Task: estimate the BEEF-vdW on rev-vdW-DF2 geometries result for an ordered monolayer of the phosphonic acid C10H6F17O3P (R-PO(OH)2 → RPO3* + H2, R = 1H,1H,2H,2H-perfluorodecyl) on pristine (111) facet of Al (3.63 molecules per nm², 1 per cell) (remark: not checked against measurements).
Answer: Φ_bare 4.29 eV

Q: What does rev-vdW-DF2 give for an ordered monolayer of the carboxylic acid C5H10O2 (R-COOH → RCOO* + ½ H2, R = butyl) on bare θ-TaN(0001), ending in Ta (4.48 molecules per nm², 1 per cell) (remark: not checked against measurements)?
A: The Φ_bare is 5.30 eV.

Q: What does r2SCAN+rVV10 on rev-vdW-DF2 geometries give for an ordered monolayer of the alkyne C6H10 (R-C≡CH → RCC* + ½ H2, R = butyl) on bare Ir(111) (5.24 molecules per nm², 1 per cell) (remark: not checked against measurements)?
A: The Φ_bare is 5.64 eV.